When Pb incorporated on the Al sublattice in w-aluminium nitride (q = +1, defect density 1×10²⁰ cm⁻³, without phonon-carrier scattering, orientational average) is calculated with PBEsol (partly with r2SCAN force constants) + T-matrix and Boltzmann transport (remark: the same calculation in r2SCAN missed its lab check on dopants that give free carriers; the defect's scattering is probably a little low; from a small supercell, whose images affect the defect strongly), the lattice thermal conductivity at 300 K (free paths limited by boundaries to 20 nm) is 28.3 W/(m K), the lattice thermal conductivity at 300 K (free paths limited by boundaries to 100 nm) is 57.6 W/(m K) and the lattice thermal conductivity at 300 K (free paths limited by boundaries to 1000 nm) is 83.4 W/(m K). When the reaction Ga-O + HF → Ga-F + H-O of one molecule with one Ga-O bond in a-InGaZnO4 (at one 1.89 Å bond picked for a low product, with the attacked Ga bonded to 5 O, and the leaving O to 2 Ga and 1 Zn at angles of 96° and 149° to the bond, before the molecule comes) is calculated with r2SCAN+rVV10 (remark: a learned potential made the glass), the Bader charge of the attacked Ga is 1.93 e and the Bader charge of the leaving O is -1.28 e. When an O atom (bonded to 2 In and 2 Zn; 3.89 Å from the defect) at interstitial H (charge +1; as a hydroxyl; nearest metals Zn at 2.5 Å, Zn at 2.6 Å, Zn at 2.6 Å, Zn at 2.7 Å and Zn at 2.7 Å) in amorphous In-Zn-O with In:Zn = 1:1 is calculated with LAK on r2SCAN geometries (remark: such values missed their lab check; a learned potential made the glass; the structure isn't a minimum in HSE06; includes a lasting rearrangement of the glass), the quadrupole coupling C_Q of ¹⁷O is 1.65 MHz. We ran ωB97M-V without VV10//ωB97X-D3(BJ) on gaseous AlMe2Cl (name: chlorodimethylaluminium (DMAC)) (remark: not checked against measurements) and found that its mean static electronic polarizability is 9.73 Å³.